{"formula": "a-SiO2 with an OH site density of 4.1 sites/nm²", "case": "reaction O-H* + Ru(C6H6)(chd) → O-Ru(C6H6)(chd·H)* (Ru(C6H6)(chd) = (benzene)(1,3-cyclohexadiene)ruthenium) at a full inhibitor layer of bis(dimethylamino)dimethylsilane (bound by SiMe2(NMe2)2 + H* → SiC4H12N* + C2H7N; 2.1 per nm²), less one molecule per cell,, 1.45 nm² supercell, gas pressure 10 Pa", "xc": "transition-state theory on ωB97M-V//r2SCAN+rVV10", "remark": "not checked against measurements; from a constrained structure, not a true saddle; one patch of a glass that a learned potential made; the product can fall back, so it assumes a further step that takes 1 s; the reference layer relaxed to a lower form; the slab has a lower form; with estimated vibrations", "log10 of the net rate per site in s⁻¹, ignoring competing reactions (150 °C)": -15.3, "log10 of the net rate per site in s⁻¹, ignoring competing reactions (250 °C)": -12.7, "log10 of the net rate per site in s⁻¹, ignoring competing reactions (350 °C)": -12.0}